1. cadmium bromide (No. 166): HSE12s calculated band gap E_g 4.22 eV
2. GaPd2Y (No. 62), (110) surface plane, thickness t = 7.6 Å: optPBE-vdW calculated band gap E_g 0.00 eV
3. Cu2Pd3Mg, (10-10)-cut slab, ~7 Å thick ({211} of the parent cubic lattice), outermost Cu replaced by Ni: HSE06 calculated band gap E_g 0.00 eV
4. SbAuF6 (No. 71): r2SCAN calculated band gap E_g 0.16 eV
5. PdRhBaSb2 (No. 129), (100) surface plane, thickness t = 7.0 Å: HSE06 calculated band gap E_g 0.00 eV
6. Ag8Au, (110)-cut slab, ~12 Å thick ({100} of the parent cubic lattice): HSE06 calculated band gap E_g 0.00 eV
7. Sc3As2 (No. 62), (010) surface plane, thickness t = 5.8 Å: HISS calculated band gap E_g 0.00 eV
8. SnCuF6 (No. 2): vdW-DF (remark: doubtful: the gap is so narrow that the bands may be crossed or inverted) calculated band gap E_g 0.04 eV
9. Bi2NdLi3 (No. 164), (10-10) surface plane, thickness t = 8.1 Å: PBEsol calculated band gap E_g 0.00 eV
10. AlBiO3, (001)-cut slab, ca. 10 Å thick, in the ordered crystal's own setting, outermost Bi sites occupied by La: HISS+SOC calculated band gap E_g 4.36 eV
11. Pd3Mg2As2 (No. 12), (010) surface plane, thickness t = 9.2 Å: r2SCAN calculated band gap E_g 0.00 eV
12. CrV5 (No. 65), (100) surface plane, thickness t = 4.1 Å: HSE06 calculated band gap E_g 0.00 eV
13. CrPdO4 (No. 109), (110) surface plane, thickness t = 8.9 Å: r2SCAN calculated band gap E_g 0.00 eV
14. potassium tetrachloroferrate(III) (No. 14), (001) surface plane, thickness t = 9.7 Å: HSEsol calculated band gap E_g 3.50 eV
15. Ni3La3Ge2, (001)-cut slab, ca. 8 Å thick, in the ordered crystal's own setting, outermost La sites occupied by Sc: PBEsol calculated band gap E_g 0.00 eV
16. indium oxide (No. 148), (11-20) surface plane, thickness t = 5.5 Å: HSE06 calculated band gap E_g 2.57 eV [expt.: bulk In2O3 (cubic, Ia-3): band gap 2.8 eV]
17. CuPt2Hf (No. 139), (100) surface plane, thickness t = 7.9 Å: HSE06 calculated band gap E_g 0.00 eV
18. Rh2Ge (No. 62), (100) surface plane, thickness t = 8.1 Å: HISS calculated band gap E_g 0.00 eV
19. Mo3W2S4Se6 (No. 8), isolated sheet, thickness of 2 layers: vdW-DF2 calculated band gap E_g 1.19 eV
20. HfSnO4 (P2/c), (010) surface, 11.5 Å film: LDA calculated band gap E_g 2.70 eV
21. InAg2Zr (No. 225), (110) surface plane, thickness t = 9.5 Å: LDA calculated band gap E_g 0.00 eV
22. GaTiO3 (No. 161): LDA (VWN) calculated band gap E_g 0.00 eV
23. Rh3Si (No. 140), (101) surface plane, thickness t = 10.8 Å: r2SCAN calculated band gap E_g 0.00 eV
24. Ni3C (R-3c): PBEsol+DMFT calculated band gap E_g 0.00 eV